According to PBEsol on HSE06 geometries, Si substituting for Hf neighboring Sr substituting for Hf in m-hafnium oxide (charge -1, spin 1/2, about C1 symmetry, nucleus: Hf with 7 O at 2.01 to 2.33 Å, 2.1 Å from the atom with the most spin) (remark: this charge is never the stable one) has a net spin on the atom (in its Voronoi cell) of 0.001 electrons.
According to DD-PBE0 on HSE06 geometries, Sb substituting for Y in cubic yttrium oxide (charge +1, spin 1/2, on the Y site with 6 O at a mean 2.28 Å, about C3 symmetry, nucleus: Y with 6 O at 2.24 to 2.32 Å, 4.02 Å from the atom with the most spin, mean of 3 alike) (remark: this charge is never the stable one) has a net spin on the atom (in its Voronoi cell) of 0.004 electrons.
According to r2SCAN on HSE06 geometries, La on Zr's site next to a vacancy of O in HfZrO4 (Pc) (polar orthorhombic phase, Hf and Zr in alternate (001) planes, charge 0, spin 1/2, on the O site with 1 Hf and 2 Zr at a mean 2.11 Å, about C1 symmetry, nucleus: Hf with 6 O at 2.04 to 2.20 Å, with the most spin) has a net spin on the atom (in its Voronoi cell) of 0.254 electrons.
At the r2SCAN on HSE06 geometries level, Si substituting for Zr neighboring a missing O atom in monoclinic zirconia (P21/c, no. 14) (charge +1, spin 1/2, on the O site with 3 Zr at a mean 2.09 Å, about C1 symmetry, nucleus: Zr with 6 O at 2.04 to 2.35 Å, 3.82 Å from the atom with the most spin) (remark: this charge is never the stable one) shows a net spin on the atom (in its Voronoi cell) of 0.322 electrons.
According to DD-PBE0 on HSE06 geometries, Hf substituting for Al neighboring a missing O atom in α-alumina (R-3c, no. 167) (charge -2, spin 1/2, about C1 symmetry, nucleus: Hf with 5 O at 2.10 to 2.33 Å, part of the defect and with the most spin) has a net spin on the atom (in its Voronoi cell) of 0.442 electrons.
At the r2SCAN on HSE06 geometries level, Mg substituting for Si neighboring a C interstitial in 4H-silicon carbide (4H polytype, charge +1, spin 1/2, on the quasi-cubic site of Si, about Cs symmetry, nucleus: Si with 4 C at 1.87 to 1.95 Å, 3.04 Å from the atom with the most spin, mean of 2 alike) shows a net spin on the atom (in its Voronoi cell) of 0.016 electrons.
At the DD-PBE0 on HSE06 geometries level, Sn substituting for Hf in hafnium silicate (I41/amd, no. 141) (charge +1, spin 1/2, about C1 symmetry, nucleus: Sn with 7 O at 2.04 to 2.22 Å, part of the defect, 2.81 Å from the atom with the most spin) shows a net spin on the atom (in its Voronoi cell) of -0.002 electrons.
According to r2SCAN on HSE06 geometries, Be substituting for Al neighboring Mg substituting for Al in wurtzite aluminum nitride (charge -1, spin 1/2, about Cs symmetry, nucleus: N with 3 Al at 1.84 to 1.87 Å and 1 Mg at 2.01 Å, 3.38 Å from the atom with the most spin, mean of 2 alike) has a net spin on the atom (in its Voronoi cell) of 0.031 electrons.
According to DD-PBE0 on HSE06 geometries, Al substituting for La neighboring N substituting for O in hexagonal lanthanum oxide (P-3m1, no. 164) (charge 0, spin 1/2, on the O site with 6 La at a mean 2.73 Å, about Cs symmetry, nucleus: La with 6 O at 2.36 to 2.85 Å and 1 N at 2.75 Å, 2.75 Å from the atom with the most spin, mean of 2 alike) (remark: this charge is never the stable one) has a net spin on the atom (in its Voronoi cell) of -0.003 electrons.
According to r2SCAN on HSE06 geometries, Zn on a lattice site neighboring an interstitial Ni atom in silicon-I (charge 0, spin 1, about C3v symmetry, nucleus: Si with 4 Si at 2.34 to 2.37 Å and 1 Ni at 2.59 Å, 2.59 Å from the atom with the most spin, mean of 3 alike) (remark: the ground state is unsure) has a net spin on the atom (in its Voronoi cell) of 0.000 electrons.
According to hybrid DFT (HSE06), Li substituting for Ga neighboring Mn substituting for Ga in wurtzite gallium nitride (P63mc, no. 186) (charge +1, spin 1/2, about Cs symmetry, nucleus: Mn with 4 N at 1.72 to 1.83 Å, part of the defect and with the most spin) (remark: the ground state is unsure; may not be the lowest state of this charge; may be spin-contaminated) has a net spin on the atom (in its Voronoi cell) of 2.184 electrons, a net s spin on the atom (in its PAW sphere) of 0.015 electrons, a net p spin on the atom (in its PAW sphere) of -0.006 electrons and a net d spin on the atom (in its PAW sphere) of 2.146 electrons.
According to r2SCAN on HSE06 geometries, Na on a lattice site in carbon (Fd-3m, no. 227) (charge -2, spin 1/2, about C3v symmetry, nucleus: C with 3 C at 1.47 Å and 1 Na at 1.86 Å, with the most spin) has a net spin on the atom (in its Voronoi cell) of 0.587 electrons.
At the PBEsol on HSE06 geometries level, N substituting for P neighboring O substituting for P in cubic indium phosphide (F-43m, no. 216) (charge 0, spin 1/2, about Cs symmetry, nucleus: In with 1 N at 2.23 Å and 3 P at 2.58 to 2.59 Å, 3.72 Å from the atom with the most spin) shows a net spin on the atom (in its Voronoi cell) of 0.017 electrons.